In2GaAl2P5 (space group I-4m2) was studied in DFT-PBEsol, where its formation energy per atom equals -0.38 eV atom⁻¹.
C2N4O4Se3 (space group C2/c) was studied in r2SCAN+D3(BJ), where its calculated minimum direct band gap equals 1.316 eV.
Within DFT-PBEsol, C15 NpNi2 is found to have a formation energy per atom of -0.05 eV atom⁻¹.
Ti8Ge (space group I4/mmm) (uniaxially strained by +2% along [110]) was studied in MACE-MPA-0 (machine-learned potential) (remark: doubtful: it relaxed to a cell whose proportions differ from the given one's by over 8%), where its volume equals 16.7 Å^3/atom.
Sc5Sb4Se (space group I4/m) (+1.5% uniaxial strain along [100]) was studied in DFT-r2SCAN, where its volume equals 24.8 Å^3/atom.
ordered Ba1.5Sr0.5ZrS2Te2 (space group Amm2) was studied in DFT-HSE06, where its calculated minimum direct band gap equals 0.458 eV.
Within DFT-r2SCAN, CaY2Pt3 (space group P4/mmm) is found to have a volume of 21.2 Å^3/atom.
Within DFT-HSE06, ordered Hf0.5Zr0.5Mo2O8 (space group C2) is found to have a calculated E_gap of 4.34 eV.
Within MACE-MPA-0 (machine-learned potential), CoPtRh3Al3 (space group P4mm) (remark: without LO-TO splitting) is found to have a highest phonon wavenumber at q = 0 (without LO–TO splitting) of 346 cm^-1.
Within EAM (force field), FePt6Ni (space group P4/mmm) is found to have a B_0 of 270 GPa.
LaFe2Pb (space group P6_3/mmc) was studied in MACE-MPA-0 (machine-learned potential), where its softest optical mode frequency at q = 0 (negative if unstable) equals -63.44 cm^-1.
Within DFT-HSE06, UNi5Si3 (space group P4/mmm) is found to have an electronic DOS in a window of about ±0.2 eV centered on the Fermi energy of 0.366 states/eV per atom, a degree of spin polarisation around E_F of 0.80 % and a maximum site-projected spin moment of 1.982 Bohr magnetons.
Within DFT-HSE06, B4N2PBi (space group Cm) is found to have an electronic DOS in a window of about ±0.2 eV centered on the Fermi energy of 0.161 states/eV per atom.
Sn2ZrPbO6 (space group P4mm) was studied in DFT-r2SCAN (remark: doubtful), where its directional harmonic mean hole mass ⟨1/m_h*⟩⁻¹ equals 0.793 mₑ.
Within r2SCAN+D3(BJ), CF5NS2 (space group P-1) ((100) in-plane biaxial strain of +2%, no out-of-plane cell relaxation) (remark: doubtful: two programs disagree under rev-vdW-DF2) is found to have a CBM effective mass of 3.51 mₑ.
WSnSe4 (space group Cm) was studied in DFT-r2SCAN (remark: doubtful: it includes the strain energy of another functional's geometry), where its formation energy per atom equals -0.22 eV atom⁻¹.